crystal & space group & system & experimental value & functional & remark & result \\
\hline
second intermediate in the aqueous cleavage of the Si-H bond of Si(GeH3)(SiH3)(OH)-H (a cluster model of SiGe) by F⁻ & - & 3 further explicit waters, etchant at 1 mol/L, associative path; at this point: with the bond broken and a new group on the center & - & B3LYP-D4/C-PCM & - & Si-H distance (bond to the leaving group) 3.457 Å; Si-F distance (new bond) 1.650 Å; angle between the new bond and the bond to the leaving group 139 degrees \\
gas-phase reaction Hf(CH3O)(MeCp)2(CH3) + B(OH)(OSiH3)2 → Hf(OB(OSiH3)2)(MeCp)2(CH3) + CH3OH & - & second reactant: a molecular model of boron's hydroxyl; surface modeled: silica & - & ωB97X-D3(BJ) & - & activation entropy at 298 K and 1 bar (from separated reactants, singlet path) -216.5 J/(mol K); zero-point contribution to the activation enthalpy (from separated reactants, singlet path) -1.8 kJ/mol \\
transition state of the gas-phase oxidative addition Ru(tmm)(CO)2 + Si2H6 → Ru(SiH3)2(tmm)(CO)2 & - & singlet path; tmm: trimethylenemethane & - & ωB97X-D3(BJ) & - & Si-Si distance (breaking bond) 2.36 Å; Si-Si Mayer bond order (breaking bond) 0.86; Ru-Si distance (shorter forming bond) 2.83 Å; Ru-Si Mayer bond order (shorter forming bond) 0.25; Ru-Si distance (longer forming bond) 3.04 Å; Ru-Si Mayer bond order (longer forming bond) 0.16 \\
monoclinic P21/c HfO₂ doped with 6.25% Sn on the cation sites & - & coherent with the (111) plane of the polar phase at +2% biaxial strain, in its own most stable orientation, one SQS supercell (Hf₃₀Sn₂O₆₄) & - & r2SCAN+rVV10 & - & effective coordination number of Sn 6.6; mean bond length of Sn 2.113 Å; effective coordination number of Hf 6.7; mean bond length of Hf 2.124 Å; effective coordination number of O 3.4; mean bond length of O 2.121 Å \\
HexSH adsorbed on amorphous Si2N2O with 1.7 NH2, 3.4 OH and 3.4 NH per nm² & - & non-dissociative adsorption, θ = 0.85 nm⁻² & - & RPBE-D3//r2SCAN+rVV10 & not checked against measurements; one small patch, and a learned potential made the glass; the surface is metastable, as it has a lower form & adsorption energy (negative if bound) -0.78 eV \\
4H-SiC & P63mc & B on C's site next to Cl on C's site, 4H polytype, charge 0, C1 symmetry, local vibrational mode: the only one, mainly a stretch of Si-B & - & r2SCAN & may lie within the host's longitudinal optical band & share of the mode's kinetic energy (on the defect's B) 0.66; share of the mode's kinetic energy (on a Si 1.85 Å from the defect's B) 0.13; angle of the motion from the c axis (for the defect's B) 81 degrees \\
bis(1-dimethylamino-2-methyl-2-propoxo)tin adsorbed on bare Cu(111) & - & non-dissociative adsorption, θ = 0.67 nm⁻² & - & rev-vdW-DF2 & the same calculation in r2SCAN+rVV10 missed its lab check; partly dissociated, with a bond stretched by over 18% & adsorption energy (negative if bound) -1.67 eV \\
amorphous SiO2 with 4.1 OH per nm² & - & etch step (*O)3SiF + HCl(g) + H2O(g) → (*O)2SiClF + *OH + H2O(g) (HCl breaking the Si-O back bond, with H2O as the proton's relay), at the Si that starts bonded to F at 1.58, O at 1.60, O at 1.61 and O at 1.63 Å, whose 1.63 Å bond breaks, 1.45 nm² cell & - & transition-state theory on r2SCAN+rVV10 & this method missed its lab check on barriers; a lower path may exist; one patch of a glass that a learned potential made; one site of one small amorphous model; the reference surface relaxed to a lower form; the surface is metastable, as it has a lower form & log10 of the rate constant of crossing the barrier in s⁻¹ (from the adsorbed state, 25 °C) -7.9; log10 of the rate constant of crossing the barrier in s⁻¹ (from the adsorbed state, 250 °C) 1.0; log10 of the rate constant of crossing the barrier in s⁻¹ (from the adsorbed state, 600 °C) 5.8 \\
clean ruthenium (0001) surface & - & tetrakis(dimethylamido)titanium adsorbed on a full inhibitor layer of (dimethylamino)trimethylsilane (bound by SiMe3(NMe2) → SiC5H14N* + ½ H2; 1.9 per nm²), less one molecule per cell,, 1.57 nm² supercell & - & transition-state theory on rev-vdW-DF2//r2SCAN+rVV10 & not checked against measurements; with estimated vibrations & Arrhenius activation energy of molecular desorption (250 °C) 1.41 eV; log10 of the rate constant of molecular desorption in s⁻¹ (150 °C) 7.0; log10 of the rate constant of molecular desorption in s⁻¹ (250 °C) 10.2; log10 of the rate constant of molecular desorption in s⁻¹ (350 °C) 12.4 \\
amorphous HfO2 with 6.7 OH per nm² & - & bis(ethylcyclopentadienyl)ruthenium adsorbed on a full inhibitor layer of acetic acid (bound by AcOH + OH* → C2H3O2* + H2O; 6.7 per nm²), 1.19 nm² cell, gas at 10 Pa & - & transition-state theory on optB88-vdW//r2SCAN+rVV10 & not checked against measurements; one patch of a glass that a learned potential made; with estimated vibrations & log10 of the equilibrium fractional coverage by the intact molecule, ignoring reactions (250 °C) -6.0 \\
TiN & #225 & P = 4 GPa, hydrostatic and constant & TiN (rock-salt, Fm-3m) at ambient pressure: a = 4.25 Å (annealed at 1700 C) & r2SCAN & - & lattice constant a 4.213 Å \\
amorphous Si₄₂C₁₀O₆₄ cell representing H-free SiOC with 9 at.% C & - & reaction Si-C + H2O → Si-OH + H-C of one molecule with one Si-C bond, at one 1.98 Å bond picked for a low product, with the attacked Si bonded to 3 O and 1 C, and the leaving C to 4 Si at angles of 108°, 108° and 120° to the bond & - & rev-vdW-DF2 on r2SCAN+rVV10 geometries & barely checked against measurements; the glass is a bond-switching model; other bonds change too; probably about 0.2 eV too low, to judge by coupled cluster on molecules; the highest of 3 saddles; includes the molecule's move from another atom, where it may react more easily; a higher saddle may lie on the way & activation barrier (from the molecule's lowest state beside the bond) 1.50 eV \\
the aqueous cleavage of the Si-Si bond of SiH3-SiH3 (a cluster model of silicon) by acid hydrolysis with H3O⁺ & - & 3 further explicit waters, etchant at 1 mol/L, direct path with no adduct & - & ωB97M-V/C-PCM//B3LYP-D4 & this method missed its lab check; probably too high, as the hydronium must stay beside the bond & Gibbs energy barrier at 25 °C (largest rise from the reactants or any minimum reached first) 177.3 kJ/mol; log10 of the Eyring rate per bond in s⁻¹ (25 °C, 1 mol/L of etchant) -18.3 \\
Sc substituting for Al at the Σ5 (210)[001] symmetric tilt grain boundary in L12 Al₃Sc & - & solute coverage 0.89 atoms/nm² & - & r2SCAN + Landauer transport & this method missed its lab check on pure metals' clean boundaries; may not be converged & specific resistance added to the clean boundary's 0.25 fΩ m²; specific resistance 1.79 fΩ m²; mean electron reflection probability 50.7 %; Landauer conductance per area 0.2838 ×10¹⁵ S/m² \\
dissociation of adsorbed SiCl₃CH₂CHCH₂ into adsorbed SiCl₂CH₂CHCH₂ and an adsorbed Cl atom on Si-terminated IrSi(011) (axes b < a < c) & - & - & - & harmonic transition-state theory on rev-vdW-DF2 & this method missed its lab check on barriers & log10 of the forward rate constant in s⁻¹ (200 °C) 3.6; log10 of the forward rate constant in s⁻¹ (300 °C) 5.1; log10 of the forward rate constant in s⁻¹ (400 °C) 6.1; log10 of the backward rate constant in s⁻¹ (300 °C, per site at unit coverages) -8.5; log10 of the reaction probability per collision from the gas (300 °C) -3.1 \\
C54 TiSi₂ & - & Ti-on-Si antisite defect & - & PBEsol & not checked against measurements & change in formation energy at a hydrostatic volume change of -1.5% 71 meV; change in formation energy at a hydrostatic volume change of +1.5% -70 meV; change in formation energy at -2% biaxial strain in the (001) plane 22 meV; change in formation energy at +2% biaxial strain in the (001) plane -57 meV; change in formation energy at -1% strain under uniaxial stress along [100] 17 meV; change in formation energy at +1% strain under uniaxial stress along [100] -23 meV \\